Calculated properties

Compound  Space group  System  Theory  Remark  Result
monoclinic ZrO2  P21/c  As on O's site, on the O site with 3 Zr neighbours at a mean 2.09 Å, net spin 0 μB at charge +7 and 1 μB at charge +6  HISS  it has rearranged away from the named sites; one charge is never the lowest (negative U); an unsure charge correction; the carrier changes its orbital on the way; one vibration describes it poorly; such barriers missed their lab check, and real ones can be far lower  Marcus barrier height for electron trapping at the defect with charge +7 0.05 eV
zinc-blende gallium(III) phosphide  No. 216  Ga vacancy, μ_tot(q = 0) = 3 μB, μ_tot(q = -1) = 2 μB  HISS  the spin is unsure; the carrier changes its orbital on the way; such barriers missed their lab check, and real ones can be far lower  Marcus barrier height for electron trapping at the defect with charge 0 1.66 eV; Marcus barrier height for hole trapping at the defect with charge -1 0.12 eV
InGaZnO₄ (indium gallium zinc oxide)  No. 10  Al substituting for Ga neighboring an interstitial F atom, ordered cations, spin moment of 3 μB in the +2 charge state and 2 μB in the +1 charge state  r2SCAN  the same atoms are lower as another defect; one charge would lose its carrier to a band; depends on the cell's size; such barriers missed their lab check, and real ones can be far lower  Marcus barrier height for hole trapping at the defect with charge +1 0.37 eV